DFT results

Crystal; Symmetry; Method; Electronic permittivity by r2SCAN
AlInSeS2; Cc, No. 9; r2SCAN meta-GGA; 5.40